CH3CH2I(ads) → CH3CHI(ads) + H(ads) on Rh(111) at a F precoverage of 9.9 nm⁻² (1.01 nm² surface supercell) was studied in optB88-vdW//rev-vdW-DF2 (remark: the same calculation in rev-vdW-DF2 missed its lab check on clean surfaces' barriers; an adsorbed state may be short-lived), where its reverse barrier referenced to the products adsorbed separately equals 0.54 eV.